{"compound": "densified amorphous SiO2", "system": "one Xe atom, at one cell's bottleneck, in a ring of 7 Si and 7 O atoms, centred 1.89 Å from the nearest atom of the undisturbed glass, closest contact Xe to O 2.73 Å, at the transition state", "method": "r2SCAN+rVV10", "remark": "the glass is a bond-switching model", "highest harmonic frequency of the guest (host atoms fixed) [1/cm]": 190, "2nd highest harmonic frequency of the guest (host atoms fixed) [1/cm]": 150}